First-principles data

r²SCAN+rVV10 shifted to the HSE06 gap predicts that AgCaSb (P6_3mc) has a long-wavelength refractive index of 3.60, an ε_inf of 13.0, a n(589 nm) of 4.38, a double refraction at long wavelengths of 0.051, a double refraction for 589 nm light of 0.099 and an energy at which direct absorption first reaches 1 per micrometre of 1.27 eV.

DFT (r2SCAN) predicts that NiPdRhTa (Pmmm) has an unscreened free-electron (Drude) plasma energy of 2.94 eV, a lowest unscreened intraband plasma energy over electric-field directions of 2.79 eV, a lowest-energy plasmon of 9.37 eV, a fraction of incident sunlight absorbed by an opaque specimen of 40 %, a daylight transmission at 10 nm thickness of 9 % and a bandwidth of hyperbolic dispersion of 0.00 eV.

DFT (r2SCAN) predicts that Li2RhF6 (P42/mnm) has a m(Rh) of 0.58 μB.

DFT (r2SCAN) gives P6Y5Zr (C2/m) a L* of 68, a CIE 1976 a* coordinate of 0.00, a CIELAB b* (+ yellow, − blue) of 1 and a C*ab of 1.

r²SCAN+rVV10 shifted to the HSE06 gap gives Cl2OSc2 (C2/m) a refractive index at 589 nm for light polarized at 22° to a of 2.18, a refractive index at 589 nm at 29° to the c axis of 2.36 and an index of refraction for b-polarized light (589 nm) of 3.23.

DFT (r2SCAN) predicts that RhSn (P213) (remark: metallic, and in good metals electrons carry most of the heat) has an electron thermal conductivity ke at room temperature (WF law) of 15 W/(m·K), a K/G of 2.56, a longitudinal wave speed cL of 4.76 km s⁻¹, a vt of 2.41 km s⁻¹, a Debye velocity of 2.70 km s⁻¹, a Debye temperature TD of 312 K and a κph,min of 0.80 W/(m·K).

DFT (r2SCAN) gives KNa2O9P3 (P-1) a [110] hole mass of 1.6 m0.

r²SCAN+U+rVV10 predicts that Cl4Rb2V (I4/mmm) has a 4p orbital population per Rb atom (occupied states) of 6.0, an occupied Rb 4p band centre relative to the VBM of -10.48 eV, a 3d orbital population per V atom (occupied states) of 3.6, an occupied V 3d band centre relative to the VBM of -0.97 eV, a 3p orbital population per Cl atom (occupied states) of 5.7 and an occupied Cl 3p band centre relative to the VBM of -3.26 eV.